Calculated properties

Mo2Ti2Si3Ge [Pm], +1% biaxial strain in the (001) plane by DFT (PBEsol) -> a-axis lattice constant 5.159 angstrom, lattice constant b 2.981 angstrom, lattice parameter c 7.783 angstrom, crystal density 6.167 g/cm3, average nearest-neighbor distance ⟨d$_{NN}$⟩ 2.558 angstrom, minimum first-shell distance around Ge 2.593 angstrom
Cd4As2S [P3m1], -1% biaxial strain in the (0001) plane by DFT (PBEsol) -> a-axis lattice constant 4.408 angstrom, lattice parameter c 11.72 angstrom, crystal density 5.317 g/cm3, average nearest-neighbor distance ⟨d$_{NN}$⟩ 2.510 angstrom, minimum first-shell distance around As 2.465 angstrom, longest As bond length in the first coordination shell 2.897 angstrom
SnPtS4, sheet by DFT (PBEsol) -> a-axis lattice constant 3.593 angstrom, lattice constant b 6.207 angstrom, average nearest-neighbor distance ⟨d$_{NN}$⟩ 2.411 angstrom, distance between the outermost atomic planes 2.797 angstrom, minimum first-shell distance around Pt 2.380 angstrom, longest Pt bond length in the first coordination shell 2.385 angstrom
NiPd$_2$PtSi$_4$ [Pm, no. 6] by DFT (PBE) -> a-axis lattice constant 5.519 angstrom, lattice constant b 3.503 angstrom, lattice parameter c 5.984 angstrom, crystal density 8.309 g/cm3, average nearest-neighbor distance ⟨d$_{NN}$⟩ 2.395 angstrom, lattice parameter β (conventional cell) 90.27 degrees